First-principles data

Formula	Space group	Functional	Result
wöhlerite (Na2Ca4ZrNbSi4O17F)	-	r²SCAN	mean Bader charge (Na) 0.89 e; mean Bader charge (Ca) 1.64 e; mean Bader charge (Zr) 2.76 e; mean Bader charge (Nb) 2.86 e; mean Bader charge (Si) 3.32 e; mean Bader charge (O) -1.55 e
Mg3Ge2O5(OH)4	#157	r2SCAN+rVV10	mean Bader charge (Mg) 1.76 e; mean Bader charge (Ge) 2.48 e; mean Bader charge (O) -1.40 e; mean Bader charge (H) 0.59 e
CaBi2Cu2O4Te2	#139	r2SCAN+rVV10	mean Bader charge (Ca) 1.62 e; mean Bader charge (Bi) 1.78 e; mean Bader charge (Cu) 0.20 e; mean Bader charge (O) -1.25 e; mean Bader charge (Te) -0.29 e
Ti6GaN	#148	r²SCAN	mean Bader charge (Ti) 0.61 e; mean Bader charge (Ga) -1.58 e; mean Bader charge (N) -2.05 e
CaN2F2	#12	r2SCAN+rVV10	mean Bader charge (Ca) 1.68 e; mean Bader charge (N) 0.00 e; mean Bader charge (F) -0.84 e
Sc3AuN	#74	r²SCAN	mean Bader charge (Sc) 1.61 e; mean Bader charge (Au) -2.81 e; mean Bader charge (N) -2.01 e
BaMnPtO6	#149	r²SCAN	mean Bader charge (Ba) 1.71 e; mean Bader charge (Mn) 2.01 e; mean Bader charge (Pt) 1.93 e; mean Bader charge (O) -0.94 e
Sc5Mn	#12	r²SCAN	mean Bader charge (Sc) 0.55 e; mean Bader charge (Mn) -2.43 e
Mg14AlSi	#38	r²SCAN	mean Bader charge (Al) -2.92 e; mean Bader charge (Si) -3.24 e
Ca2NiTe4O10Cl2	#2	r2SCAN+U	mean Bader charge (Ca) 1.66 e; mean Bader charge (Ni) 1.29 e; mean Bader charge (Te) 2.36 e; mean Bader charge (Cl) -0.73 e; mean Bader charge (O) -1.26 e
Li4Cu3Cr3Te2O16	#1	r2SCAN+U	mean Bader charge (Li) 0.90 e; mean Bader charge (Cu) 1.24 e; mean Bader charge (Cr) 1.93 e; mean Bader charge (Te) 3.37 e; mean Bader charge (O) -1.24 e
Mg2PtIn	P63/mmc	r²SCAN	mean Bader charge (Mg) 1.53 e; mean Bader charge (Pt) -3.04 e; mean Bader charge (In) -0.01 e
Ca2NiAu3Al4	P-4m2	r²SCAN	mean Bader charge (Ca) 1.43 e; mean Bader charge (Ni) -1.15 e; mean Bader charge (Au) -2.69 e; mean Bader charge (Al) 1.58 e
BaCaPdZn	R3m	r2SCAN+rVV10	mean Bader charge (Ba) 0.94 e; mean Bader charge (Ca) 0.91 e; mean Bader charge (Pd) -1.47 e; mean Bader charge (Zn) -0.38 e
LuCrO4	#98	r2SCAN+U	mean Bader charge (Lu) 2.28 e; mean Bader charge (Cr) 2.11 e; mean Bader charge (O) -1.10 e
Zr5BBi3	#193	r²SCAN	mean Bader charge (Zr) 1.21 e; mean Bader charge (B) -1.82 e; mean Bader charge (Bi) -1.42 e
K4La3YS8	R-3m	r2SCAN+rVV10	mean Bader charge (K) 0.81 e; mean Bader charge (La) 1.92 e; mean Bader charge (Y) 2.05 e; mean Bader charge (S) -1.38 e
CrAu14Sn	#38	r²SCAN	mean Bader charge (Cr) 0.95 e; mean Bader charge (Au) -0.12 e; mean Bader charge (Sn) 0.69 e
WPO5	#19	r2SCAN+U	mean Bader charge (W) 2.98 e; mean Bader charge (P) 3.91 e; mean Bader charge (O) -1.38 e
InP2S6	#146	r2SCAN+rVV10	mean Bader charge (In) 1.41 e; mean Bader charge (P) 1.46 e; mean Bader charge (S) -0.72 e
LiPu4Tl5	P4/mmm	r²SCAN	mean Bader charge (Li) 0.86 e; mean Bader charge (Pu) 0.88 e; mean Bader charge (Tl) -0.88 e
C12H15ClN2O5	#2	r2SCAN+rVV10	mean Bader charge (C) 0.33 e; mean Bader charge (H) 0.36 e; mean Bader charge (O) -1.27 e; mean Bader charge (N) -1.36 e; mean Bader charge (Cl) -0.24 e
Mg3CuGe2	Pnma	r²SCAN	mean Bader charge (Mg) 1.57 e; mean Bader charge (Cu) -0.97 e; mean Bader charge (Ge) -1.87 e
CuPtSe4	#12	r2SCAN+rVV10	mean Bader charge (Cu) 0.49 e; mean Bader charge (Pt) 0.14 e; mean Bader charge (Se) -0.16 e